Formula; Symmetry; System; Method; Remark; Result
ditungsten nitride; #141; Ti diffusing interstitially; optB86b-vdW on r²SCAN geometries; "not checked against measurements; the host's order may not be its lowest; a lower, disordered structure isn't counted"; "diffusion barrier along [100] 1.34 eV; 3D migration barrier 1.61 eV; solution energy at the highest saddle point, relative to bulk Ti 6.34 eV"
tetragonal-phase HfO₂ with space group P42/nmc; -; clamped to the polar phase's (001) plane at +1% biaxial strain, in its own lowest orientation; r²SCAN+rVV10; -; "cell volume divided by the number of cation sites 33.64 Å3; σin-plane, mean (+ tensile, − compressive) 4.6 GPa"
SiF₃CH₃* → SiF₂CH₃* + F* step on the Si-terminated RhSi(011) slab (MnP prototype, axes b < a < c); -; -; RPBE//rev-vdW-DF2; not checked against measurements; reaction energy for separately adsorbed reactants and products -0.35 eV
Si(100)-(2×1), with one H on each dimer atom; -; "etch step (*O)2(*SiH)SiH + HCl(g) → (*O)(*SiH)SiHCl + *OH (HCl breaking the Si-O back bond; O inserted in two of its back bonds), 1.18 nm² cell"; r²SCAN+rVV10; -; "zero-point vibrational energy (ZPVE) correction to the barrier height from the adsorbed state 0.01 eV; transition-state ZPVE relative to that of the separated reactants 0.06 eV; ΔE_ZPE of adsorption into the pre-reaction state 0.05 eV; ΔE_ZPE for forming the product from the separated reactants 0.12 eV"
Hf₀.₅Zr₀.₅O₂ in the orthorhombic Pbcn structure; -; clamped to the polar phase's (001) plane at 0% biaxial strain, in its own lowest orientation, one quasi-random Hf16Zr16O64 cell; HSE06 on r²SCAN+rVV10 geometries; not checked against measurements; theoretical bandgap 6.2 eV
the gas-phase reaction SiMe2(OMe)2 + NH3 → SiMe2(NH2)(OMe) + MeOH; -; -; CCSD(T)//PBE0-D3(BJ); "not checked against measurements; the barrier from the reactants' complex may be much higher"; one-step barrier height in enthalpy at 298 K with respect to the free reactants 135.3 kJ/mol
amorphous In-Zn oxide (In:Zn = 1:1); -; "In atom (bonded to 6 O; 2.59 Å from the defect) at interstitial H (charge +1; as a hydroxyl; nearest metals In at 2.6 Å, Zn at 2.6 Å, In at 2.7 Å, In at 2.9 Å and In at 3.0 Å)"; HSE06 on r²SCAN geometries; "such values missed their lab check, which had only other elements; a learned potential made the glass; includes a lasting rearrangement of the glass"; C_Q (e²qQ/h) of ¹¹⁵In -213 MHz
aluminum nitride; #186; periodically ordered alloy containing 1 Cd_Al per 8 Al lattice sites, wurtzite structure, neutral Al7CdN8 cell of symmetry P3m1, in tension along [0001], other stresses relaxed; r2SCAN; -; transverse strain perpendicular to the loading direction and to [21̄1̄0] at 13.8% tensile strain -1.9 %